formula; symmetry; functional; remark; onset of direct absorption at 1 per μm [eV]; calculated onset above band gap [eV]; onset of direct absorption at 10 per μm [eV]; direct absorption at 589 nm [per μm]; efficiency of an ideal solar cell 0.5 μm thick by direct absorption [%]
tetragonal FrEuCl3; P4/mbm; r2SCAN+rVV10 shifted to the HSE06 gap; -; 3.24; 0.33; 4.39; 0.00; 2.6
monoclinic Li3PaS4; P2/c; r2SCAN shifted to the HSE06 gap; -; 2.83; 0.05; 3.00; 0.00; 6.4
monoclinic BiGa2O2(AsO4); C2/c; r2SCAN shifted to the HSE06 gap; -; 4.27; 0.83; 4.89; 0.00; 0.3
rhombohedral LuUO4; R-3m; r2SCAN+U shifted to the HSE06 gap; -; 2.93; 0.25; 4.63; 0.00; 4.9
beta-LiUO2(AsO4); P-1; r2SCAN shifted to the HSE06 gap; -; 4.82; 0.23; 5.23; 0.00; 0.0
Pr(ClO3)3·2H2O; P212121; r2SCAN+rVV10 shifted to the HSE06 gap; 4f levels left out; 7.01; 0.04; 7.32; 0.00; 0.0
orthorhombic ZnSb2O(PO4)2; P212121; r2SCAN shifted to the HSE06 gap; -; 5.11; 0.02; 5.64; 0.00; 0.0
C24H20BNa; I-42m; r2SCAN+rVV10 shifted to the HSE06 gap; -; 4.85; 0.14; 4.90; 0.00; 0.0
monoclinic AlNbO4; C2/m; r2SCAN shifted to the HSE06 gap; -; 5.37; 0.25; 5.68; 0.00; 0.0
Zn4O(AsO4)2; P21/c; r2SCAN shifted to the HSE06 gap; -; 4.30; 0.49; 5.38; 0.00; 0.1
monoclinic C14H18Cl2N2O2Ti; Cc; r2SCAN+rVV10 shifted to the HSE06 gap; -; 4.54; 0.05; 4.68; 0.00; 0.0
monoclinic magnesium chromate (MgCrO4); C2/m; r2SCAN shifted to the HSE06 gap; -; 3.91; 0.13; 4.15; 0.00; 0.1
Na2Ba2SrAl4F20; P21/c; r2SCAN shifted to the HSE06 gap; -; 9.84; 0.19; 10.69; 0.00; 0.0
monoclinic RaLa2F8; C2/m; r2SCAN shifted to the HSE06 gap; -; 9.08; 0.05; 9.29; 0.00; 0.0
triclinic C15H14Cl2; P-1; r2SCAN+rVV10 shifted to the HSE06 gap; -; 4.47; 0.00; 4.52; 0.00; 0.0
Li2PaSnCl8; P-1; r2SCAN+rVV10 shifted to the HSE06 gap; -; 4.74; 1.44; 5.96; 0.00; 0.2
monoclinic CaCu2V2O8; P21/c; r2SCAN shifted to the HSE06 gap; -; 3.49; 0.03; 3.54; 0.00; 1.3
Rb3Ge2Br7; P21/c; r2SCAN+rVV10 shifted to the HSE06 gap; -; 3.73; 0.11; 4.05; 0.00; 0.5
Rb3Ce(BO3)2; P-3m1; r2SCAN+U shifted to the HSE06 gap; -; 4.92; 2.10; 6.99; 0.00; 0.5
monoclinic U2(C2O4)F6·2H2O; C2/c; r2SCAN+U shifted to the HSE06 gap; -; 3.49; 0.00; 6.30; 0.00; 0.9
orthorhombic C4H5NO2S2; P212121; r2SCAN+rVV10 shifted to the HSE06 gap; -; 4.15; 0.17; 4.30; 0.00; 0.0
monoclinic magnesium pyroborate; -; r2SCAN shifted to the HSE06 gap; -; 7.41; 0.20; 8.78; 0.00; 0.0
FrRa2Zn2F9; R3m; r2SCAN shifted to the HSE06 gap + spin-orbit coupling; -; 7.36; 0.55; 8.51; 0.00; 0.0
monoclinic ZnMnTi(PO4)3; Cc; r2SCAN+U shifted to the HSE06 gap; -; 2.87; 0.07; 3.24; 0.00; 5.5